At the r2SCAN level, cubic Ca1 La1 Pt2 (Fm-3m, cubic) shows a unscreened plasma energy of free electrons of 5.55 eV, a lowest plasmon of 10.68 eV, a plasmonic quality −ε1/ε2 at 633 nm of 0.03, a sunlight absorbed by an opaque piece of 45 %, a daylight through a 10 nm film of 28 % and a mean interband ε2 from 800 to 2500 nm of 7.2.

At the r2SCAN level, tetragonal In1 Pt2 Ti2 (P4_2/mnm, tetragonal) shows a unscreened plasma energy of free electrons of 3.08 eV, a least unscreened plasma energy over polarisations of 2.30 eV, a lowest plasmon of 11.97 eV, a plasmonic quality −ε1/ε2 at 633 nm of 0.11, a sunlight absorbed by an opaque piece of 40 % and a daylight through a 10 nm film of 19 %.

According to r2SCAN, LaAg3Sn2 (C2/m) has a unscreened plasma energy of free electrons of 3.63 eV, a least unscreened plasma energy over polarisations of 2.70 eV, a lowest plasmon of 11.66 eV, a sunlight absorbed by an opaque piece of 43 %, a daylight through a 10 nm film of 22 % and a width of hyperbolic range of 0.00 eV.

According to r2SCAN, monoclinic Ga2 Ru1 Sr2 (C2/m, monoclinic) has a unscreened plasma energy of free electrons of 2.63 eV, a least unscreened plasma energy over polarisations of 1.66 eV, a lowest plasmon of 11.67 eV, a plasmonic quality −ε1/ε2 at 633 nm of 0.12, a sunlight absorbed by an opaque piece of 47 % and a daylight through a 10 nm film of 33 %.